Calculated properties

Calculations on a Hf atom (bonded to 8 O at 1.99 to 2.40 Å; 3.2 Å from the defect's centre; 2.9 Å into the amorphous HfO2 from the interface) at an O vacancy with added N (charge +4; spin moment 1 μB; 0.3 Å into the amorphous HfO2 from the interface) in a stack of a-HfO2/a-InGa3Zn2O8 stack with PBEsol ΔSCF on HSE06 geometries (remark: atoms' shifts narrowly missed their lab check; one small model of the interface; includes a wider rearrangement of the stack; atoms move off their sites; the frozen core made Hf's shifts 21% too large in test molecules) yield a Hf 4f binding-energy shift excluding final-state screening, vs. the same atom with no defect of 0.35 eV and a final-state component of the Hf 4f CLS vs. the same atom in the defect-free cell of -0.06 eV.